Crystal & Space group & Functional & Remark & TO phonon at Γ [cm⁻¹] \\
\hline
rutile MgF$_2$ & P4$_2$/mnm, tetragonal & r2SCAN+D4 & the highest polar mode's & 467 \\